DFT results

formula; symmetry; case; theory; remark; result
ordered Hg0.4Zn0.6Te; I-4m2, No. 119; -1.5% equibiaxial strain in (001); DFT-r2SCAN; -; volume 30.8 Å³ per atom
Ti3RuCoCu; I4/mmm; -0.75% biaxial strain in the (001) plane; DFT-PBEsol; -; "density of states within about 0.4 eV of the Fermi level 0.936 states/eV per atom; spin polarisation near the Fermi level 8.80 %; largest spin moment on one atom 0.501 μB; energy relative to the unstrained cell 1.085 meV/atom; mean in-plane stress, positive in tension -1.595 GPa"
FeCs2H4; I4/mmm, No. 139; -; DFT-PBEsol; -; largest spin moment on one atom 2.027 μB
Al3InAs3P; Amm2, No. 38; -; DFT-HSE06; -; "calculated smallest direct gap 1.823 eV; hole mass (harmonic mean over directions) 0.242 m_e"
HgNaTe; C2/m, No. 12; -; DFT-r2SCAN; -; "hole mass (harmonic mean over directions) 0.481 m_e; shear modulus (Hill average) 4.85 GPa; Young's modulus (Hill average) 12.76 GPa; Poisson's ratio (Hill average) 0.317; longitudinal speed of sound in a polycrystal 1.764 km/s"
In8AsPS4; Amm2, No. 38; -; DFT-PBEsol; -; density of states within about 0.4 eV of the Fermi level 0.272 states/eV per atom
CsRb2AsO4; I-42m; -; DFT-r2SCAN; doubtful; hole mass (harmonic mean over directions) 4.123 m_e
Nb12InAl3; Pmmm; +0.75% uniaxial strain along [010]; DFT-r2SCAN; doubtful: the average over energy may be far from the value at the Fermi level itself, and can even change the other way; density of states within about 0.4 eV of the Fermi level 1.119 states/eV per atom
Sn8InTlZn6Ba4; I-42m, No. 121; -; PET-OMat-S (machine-learned potential); -; "elastic constant C44 24.12 GPa; Poisson's ratio (Hill average) 0.326; longitudinal speed of sound in a polycrystal 3.037 km/s; transverse speed of sound in a polycrystal 1.544 km/s; elastic Debye temperature 169.5 K"
NiCoW2Nb4; R-3m, No. 166; +2% equibiaxial strain in (0001); DFT-PBEsol; -; net moment 0.10 μB per atom
HfLi2F6; P-31m, No. 162; -; G0W0+BSE; -; "binding energy of the lowest direct exciton 3.282 eV; energy of the lowest bright exciton 9.554 eV; refractive index at 589 nm with excitons 1.501"
Hf8SiC3; R-3m; -; DFT-r2SCAN; -; density of states within about 0.4 eV of the Fermi level 0.450 states/eV per atom